tetragonal LaOCl (P4/nmm) by PBEsol+SOC => Voigt–Reuss–Hill shear modulus 38.13 GPa, Young's modulus (Voigt–Reuss–Hill average) 98.63 GPa, elastic tensor component C$_{11}$ 144.7 GPa, elastic tensor component C$_{12}$ 51.67 GPa, elastic tensor component C$_{13}$ 57.69 GPa, elastic tensor component C$_{33}$ 100.9 GPa
iridium ruthenium germanide (IrRuGe$_2$) (Pmc2$_1$, no. 26) by PET-OMAD-S (machine-learned potential) => Voigt–Reuss–Hill shear modulus 82.73 GPa, Young's modulus (Voigt–Reuss–Hill average) 217.6 GPa
zirconium vanadium carbide (ZrVC$_2$) (C2/m, no. 12) by PET-OMat-S (machine-learned potential) => Voigt–Reuss–Hill shear modulus 143.4 GPa, Young's modulus (Voigt–Reuss–Hill average) 357.5 GPa, Voigt-Reuss-Hill Poisson ratio ν$_{VRH}$ 0.246, speed of sound (longitudinal, polycrystalline) 8.245 km s⁻¹, shear sound speed (polycrystalline) 4.785 km s⁻¹, elastic Debye temperature θ$_D$ 710.5 K
Cd$_3$Hg$_3$S$_4$Se$_2$ (P3m1, no. 156) by Stillinger-Weber (force field) => Voigt–Reuss–Hill shear modulus 29.21 GPa, Young's modulus (Voigt–Reuss–Hill average) 75.45 GPa, elastic tensor component C$_{11}$ 101.7 GPa, elastic tensor component C$_{12}$ 41.48 GPa, elastic tensor component C$_{13}$ 37.65 GPa, elastic tensor component C$_{33}$ 106.2 GPa
MgZn2O3 (P63mc) by r2SCAN meta-GGA => Voigt–Reuss–Hill shear modulus 44.97 GPa, Young's modulus (Voigt–Reuss–Hill average) 122.0 GPa, elastic tensor component C$_{11}$ 208.7 GPa, elastic tensor component C$_{12}$ 120.2 GPa, elastic tensor component C$_{13}$ 104.8 GPa
SnZn$_2$SeTe$_2$ (P-3m1, no. 164) by PET-OMat-S (machine-learned potential) => Voigt–Reuss–Hill shear modulus 19.91 GPa, Young's modulus (Voigt–Reuss–Hill average) 52.84 GPa, elastic tensor component C$_{11}$ 76.28 GPa, elastic tensor component C$_{12}$ 40.11 GPa, elastic tensor component C$_{13}$ 36.19 GPa, elastic tensor component C$_{33}$ 81.22 GPa
InB$_3$Sb$_4$ (P-43m, no. 215) by DFT (PBEsol) (remark: doubtful) => Voigt–Reuss–Hill shear modulus 48.42 GPa, Young's modulus (Voigt–Reuss–Hill average) 120.7 GPa, elastic tensor component C$_{11}$ 131.9 GPa, elastic tensor component C$_{12}$ 53.04 GPa, elastic tensor component C$_{44}$ 55.53 GPa, Voigt-Reuss-Hill Poisson ratio ν$_{VRH}$ 0.246
yttrium scandium gallium nitride (YSc$_4$GaN$_6$) (Cm, no. 8) by SevenNet-0+D3(BJ) (machine-learned potential) => Voigt–Reuss–Hill shear modulus 104.0 GPa, Young's modulus (Voigt–Reuss–Hill average) 268.0 GPa, Voigt-Reuss-Hill Poisson ratio ν$_{VRH}$ 0.288, speed of sound (longitudinal, polycrystalline) 8.310 km s⁻¹, shear sound speed (polycrystalline) 4.537 km s⁻¹, elastic Debye temperature θ$_D$ 666.1 K
ruthenium molybdenum silicide (RuMoSi$_4$) (Cmme, no. 67) by MACE-MPA-0 (machine-learned potential) => Voigt–Reuss–Hill shear modulus 106.3 GPa, Young's modulus (Voigt–Reuss–Hill average) 272.8 GPa, Voigt-Reuss-Hill Poisson ratio ν$_{VRH}$ 0.282, speed of sound (longitudinal, polycrystalline) 7.330 km s⁻¹, shear sound speed (polycrystalline) 4.036 km s⁻¹, elastic Debye temperature θ$_D$ 567.9 K
2H-gallium antimonide by PET-MAD-S 1.6+D3(BJ) (machine-learned potential) => Voigt–Reuss–Hill shear modulus 31.51 GPa, Young's modulus (Voigt–Reuss–Hill average) 78.54 GPa, elastic tensor component C$_{11}$ 96.40 GPa, elastic tensor component C$_{12}$ 34.83 GPa, elastic tensor component C$_{13}$ 21.60 GPa, elastic tensor component C$_{33}$ 116.0 GPa; vs expt.: GaSb (cubic, F-43m): Young's modulus 76 GPa (298 K); GaSb (phase not stated): shear modulus 34.2 GPa (isotropic average)
hafnium molybdenum nitride (Hf$_3$MoN$_4$) (Cmmm, no. 65) by PET-MAD-S 1.6 (machine-learned potential) => Voigt–Reuss–Hill shear modulus 101.3 GPa, Young's modulus (Voigt–Reuss–Hill average) 267.2 GPa, Voigt-Reuss-Hill Poisson ratio ν$_{VRH}$ 0.318, speed of sound (longitudinal, polycrystalline) 5.469 km s⁻¹, shear sound speed (polycrystalline) 2.824 km s⁻¹, elastic Debye temperature θ$_D$ 420.4 K
InGaSb2 (P3m1) by PET-MAD-S 1.6 (machine-learned potential) => Voigt–Reuss–Hill shear modulus 24.47 GPa, Young's modulus (Voigt–Reuss–Hill average) 62.00 GPa, elastic tensor component C$_{11}$ 78.74 GPa, elastic tensor component C$_{12}$ 30.03 GPa, elastic tensor component C$_{13}$ 21.66 GPa, elastic tensor component C$_{33}$ 95.35 GPa